Calculated properties

Formula, Case, Functional, Work function Φ [eV], lab value
C54-TiSi2, "(100) surface, d_slab = 8.4 Å", PBE, 3.95, TiSi2 (Fddd): work function = 3.95 eV